DFT results

Task: estimate the optB88-vdW result for sulfur at the selenium position (SSe) in hexagonal TiSe (#187) (site fraction 1/18).
Answer: N(E) within ~0.4 eV of E_F 0.424 states/eV per atom

Task: estimate the HSE03 result for the (001) surface plane of tetragonal TiV₃ (#129) (thickness t = 12.5 Å) (remark: doubtful: it includes the strain energy of another functional's geometry).
Answer: surface energy σ 1.38 J/m2

Q: What does r2SCAN give for the (100) surface plane of orthorhombic K₂S₃ (#36) (thickness t = 14.3 Å)?
A: The surface energy σ is 0.29 J/m2.

Task: estimate the PBEsol result for a neutral Pd-on-Rh antisite (site 2 of 2) in Rh4PdAl5 (P4/mmm) (40-atom cell).
Answer: N(E) within ~0.4 eV of E_F 0.339 states/eV per atom

Task: estimate the PBEsol result for a neutral platinum vacancy (VPt) in monoclinic Ca₂PtGe₂ (#12) (periodic cell with 30 atoms).
Answer: N(E) within ~0.4 eV of E_F 0.441 states/eV per atom

Task: estimate the r2SCAN result for the (110) surface plane of cubic HfRhCuZn (#216) (thickness t = 4.4 Å).
Answer: N(E) within ~0.2 eV of E_F 0.761 states/eV per atom

Q: What does MVS give for the (001) surface plane of monoclinic InHBr (#12) (thickness t = 13.4 Å)?
A: The conduction band minimum below the vacuum level is 2.78 eV.

Task: estimate the PBEsol result for rhombohedral InGa₃ScAlN₆ (#146).
Answer: formation energy per atom -0.82 eV/atom